formula  symmetry  case  functional  remark  result
Bi2VSr  I4/mmm, no. 139  -  DFT-r2SCAN  doubtful: it includes the strain energy of another functional's geometry  E_form -0.4 eV/atom
CaTiO3  R-3  -  rev-vdW-DF2  doubtful  m_e* 2.72 m0
L12 Ni3Ge  -  6 GPa  AM05  -  volume 11 A^3/atom
RuHfSr2O6  P4/mmm, no. 123  -  HSEsol  doubtful: the run may have ended in a false, metastable or unconverged electronic or spin state  maximum local spin moment 0.796 μB
Al6GaInN8  Pm, no. 6  +2.4% uniaxial strain parallel to [010]  HSE06@PBE  -  calculated lowest direct bandgap 3.852 eV
cesium lead iodide  Amm2, no. 38  -  AM05  doubtful: it includes the strain energy of another functional's geometry  total energy with respect to the Pm-3m structure -17.05 meV per atom
Pb2LuAsO6  P4/mmm, no. 123  -  DFT-PBEsol  -  volume 13 A^3/atom
NiCoO2  R-3m  +2.25% biaxial strain in the (0001) plane  DFT-PBEsol  -  E_strained − E_unstrained 8.638 meV per atom; mean in-plane stress σ_∥ (positive = tensile) 6.676 GPa